Computed values

Within rev-vdW-DF2, the reaction RhCp(CO)2* + O* → Rh(cyclo[CCHCHCHCH])(CO)2* + OH* on Rh(100) (remark: this method missed its lab check; an adsorbate's ring lies on the surface, and has nearly left its metal) is found to have an activation barrier with respect to the separately adsorbed reactants of 1.26 eV.
the reaction Mo(CH2CHCH2)Cp(CO)2* + H* → MoCp(CO)2* + CH3CHCH2* on Mo(111) was studied in RPBE//rev-vdW-DF2 (remark: the saddle is only one stage's, and another may be higher; the barrier may be far too high, as the path may not begin at the reactant's lowest pose; DFT didn't follow the whole path), where its activation barrier with respect to the separately adsorbed reactants equals 1.00 eV.